Calculated properties

Crystal & Symmetry & Method & Result \\
\hline
tetragonal CaZn$_{2}$GaSi & I$\bar{4}$m2 & r²SCAN & density of states at the Fermi energy 0.21 per eV per atom \\
MgCoRuP2 & I-4m2 & r²SCAN & principal EFG component V$_{zz}$ at the Mg site -0.62 ×10²¹ V/m²; EFG asymmetry parameter η at the Mg site 0.00; magnitude of e²qQ/h at the Mg site 3.01 MHz; max. NQR freq. (Mg) 0.902 MHz; principal EFG component V$_{zz}$ at the Co site -5.46 ×10²¹ V/m²; EFG asymmetry parameter η at the Co site 0.00 \\